With DD-r2SCAN, we obtain for the La(Hf)-P(Si) complex in hafnon (HfSiO4) (minimum-energy configuration at every charge state) (remark: not checked against measurements) a lowest principal value of the elastic dipole (positive if it expands the crystal) (charge 0) of 20.4 eV, a middle principal value of the elastic dipole (positive if it expands the crystal) (charge 0) of 25.5 eV and a highest principal value of the elastic dipole (positive if it expands the crystal) (charge 0) of 25.7 eV. With PBE0-D3(BJ)/SMD//B3LYP-D4, we obtain for Si-O hydrolysis aided by F⁻ (aqueous, SiO2 modeled as the cluster Si(OSiH3)3-OH) (microsolvated by 3 extra waters, 1 mol/L etchant, associative route) (remark: this method missed its lab check; the change with temperature is unreliable) a log10 of the Eyring rate per bond in s⁻¹ (80 °C, 1 mol/L of etchant) of 0.5. Calculations on the hydrolytic cleavage in water of the silicon–bromine bond on a halogen-etched silicon surface modeled as a Si(SiH3)3–Br cluster (associative pathway in pure water, 4 extra explicit H2O) with LC-ωPBE-D3(BJ)/SMD//B3LYP-D4 (remark: this method missed its lab check; in ωB97M-V/SMD it lies below a neighboring minimum, so is no barrier from that side) yield a Gibbs energy of the second transition state relative to the separated reactants (Si-Br breaks and H transfer, 25 °C) of 11.8 kJ/mol. With PBEsol on HSE06 geometries, we obtain for the Sc(Al)-Si(Al) complex in wurtzite AlN in P63mc (charge 0, spin 1/2, about C1 symmetry, nucleus: Sc with 4 N at 2.05 to 2.13 Å, part of the defect and with the most spin) (remark: not checked against measurements) a quadrupole coupling eQVzz/h of ⁴⁵Sc of -17.3 MHz. With ωB97X-D3(BJ), we obtain for the reactant complex of the gas-phase protolysis ScCp2Cl + HCl → ScCpCl2 + CpH (singlet state) a H-C distance (bond that the reaction forms) of 3.30 Å and a H-C Mayer bond order (bond that the reaction forms) of 0.00. With PBEsol, we obtain for the band of the bend of OH bonded to two Al (the 3rd highest in wavenumber of 4 such; one mode per cell) at the reacting site after the step O-H* + MoF6 → O-MoF5* + HF on (0001)-oriented α-Al2O3 with a hydroxylated surface (15.3 bridging OH sites/nm²) (cell area 1.4 nm²) (remark: not checked against measurements; the product may have lower forms) an infrared intensity (per cell, field normal to the surface) of 9.5 km/mol. With rev-vdW-DF2//r2SCAN+rVV10, we obtain for the reaction O(surface) + Cl2(g) → 2 Cl(surface) + 1/2 O2(g) on initially bare tetragonal SrTiO3(001), TiO2-ended, after replacing 5.0 O per nm² by 2 Cl each (1.21 nm² cell) (remark: not checked against measurements; a rebuilt layer, which a real surface needn't reach) a mean reaction energy (from zero up to this coverage) of -0.68 eV. Calculations on a short-circuited Rh(111)/wurtzite Zn0.67Mg0.33O(0001)/Rh(111) capacitor (N = 8 cation planes, zigzag-chain ordering of the minority cation, face-centred cubic Rh strained to the film, sharp interfaces, monodomain, P-tail interface) with r2SCAN+rVV10 (remark: not checked against measurements) yield a distance from the film's outermost cations to the electrode's first plane of 2.68 Å, a buckling of the electrode's first plane of 0.21 Å, a Bader charge of the nearer half of the electrode of 2.27 e/nm², a mean Bader charge of the film's outermost O of -1.27 e and a greatest height of the film's O beyond its outermost cations of 0.65 Å.